Simulation summary

Within rev-vdW-DF2, AlHI₂ on Al-terminated NiAl(100) is found to have a ΔE_ZPE upon adsorption of 0.01 eV, a Bader charge on the adsorbate (net) of -1.19 e, a ΔΦ (after minus before adsorption) at one adsorbate per 1.0 nm² of 0.25 eV and a highest harmonic vibrational frequency of the adsorbate of 1848 cm⁻¹.
Within rev-vdW-DF2, cyclo[C(CH₃)(SiH₃)CHCHCHCH] on the Si-terminated (021) surface of ZrSi₂ (c < a < b setting) is found to have a ΔE_ZPE upon adsorption of -0.05 eV, a Bader charge on the adsorbate (net) of -1.54 e, a ΔΦ (after minus before adsorption) at one adsorbate per 0.92 nm² of -0.66 eV and a highest harmonic vibrational frequency of the adsorbate of 3102 cm⁻¹.
AlF₃ on aluminum-terminated D0₂₃-structured ZrAl₃(110) was studied in rev-vdW-DF2, where its ΔE_ZPE upon adsorption equals 0.01 eV, its Bader charge on the adsorbate (net) equals -1.20 e, its ΔΦ (after minus before adsorption) at one adsorbate per 1.47 nm² equals 0.52 eV and its highest harmonic vibrational frequency of the adsorbate equals 779 cm⁻¹.
Within rev-vdW-DF2, adsorbed F atom on HfN(100) with mixed Hf–N termination is found to have a ΔE_ZPE upon adsorption of 0.05 eV, a Bader charge on the adsorbate (net) of -0.74 e, a ΔΦ (after minus before adsorption) at one adsorbate per 1.03 nm² of 0.43 eV and a highest harmonic vibrational frequency of the adsorbate of 518 cm⁻¹.